CuAu-ordered InAlAs2 [P-4m2] / DFT (r2SCAN) (remark: the doped crystal may be unstable) / e-ph coupling parameter for 0.1 excess electrons per atom using the r²SCAN functional: 0.59 / α²F-weighted log-average phonon energy from r2SCAN with 0.1 excess electrons per atom: 11.1 meV / superconducting T_c from an anisotropic r2SCAN calculation with 0.1 extra electrons/atom: 2.6 K / SC transition temperature (r2SCAN, electron-doped, 0.1 e⁻/atom): 2.3 K
zinc-blende manganese sulfide, (111) slab / DFT (r2SCAN) (remark: may be polar) / surface energy σ: 1.12 J/m^2
CsKHgGe [Pnma] / r2SCAN+rVV10 / crystallographic density D_x: 5.10 g/cm³ / energy relative to the most stable decomposition products: 42 meV/atom / energy of cohesion: 1.87 eV per atom
monoclinic ordered SrHf0.5Zr0.5SeS2 [P2_1/c, No. 14] / r2SCANh / V/N: 24.6 Å³/atom
orthorhombic Cd1 O3 V1 [Cmcm, No. 63] / r2SCAN+U / shear modulus: 23 GPa / Young's modulus: 64 GPa
tetragonal As2 K1 P1 Zn4 [P4/mmm, No. 123], (001) slab / DFT (r2SCAN) / surface energy σ: 0.27 J/m^2
rhombohedral C6 In4 Te5 [R3m, No. 160] / hybrid DFT (HSE06) / calculated E_g (direct): 0.09 eV
tetragonal Ni2 Sn1 Ti2 [P4_2/mnm, No. 136], (112) slab, spin polarisation off / DFT (r2SCAN) / work function Φ: 4.10 eV
Be2SiO4 [R-3], (11-20) surface / DFT (r2SCAN) / surface energy σ: 1.79 J/m^2
trigonal ordered Sc0.5Al0.5N [P3m1, No. 156] / at 0 K, r2SCAN / largest component of the clamped Pockels tensor: 2.95 pm/V / maximum clamped EO figure of merit n³r/ε_r (ε_r in the field direction): 3.22 pm/V / clamped n³r along the optimal direction: 38.4 pm/V
tetragonal Al2 Sb4 Sn1 Zn1 [I-42m, No. 121] / DFT (r2SCAN) / V/N: 30.5 Å³/atom
monoclinic Hf2 Mg1 N3 [C2/m, No. 12] / DFT (r2SCAN) / difference in %R between polarizations (λ = 555 nm): 2 points
pyrochlore bismuth stannate [Fd-3m, No. 227], (411) slab / DFT (r2SCAN) / surface energy σ: 1.40 J/m^2
tetragonal As3 La4 [I4/mmm, No. 139], (112) slab / r2SCAN+rVV10 / surface energy σ: 0.88 J/m^2
orthorhombic Hf1 La2 N2 O2 [Pbam, No. 55], (111) slab / DFT (r2SCAN) / ionization energy: 3.25 eV
tetragonal Be1 Mg1 O2 [I-42d, No. 122] / hybrid DFT (HSE06) / calculated E_gap: 6.51 eV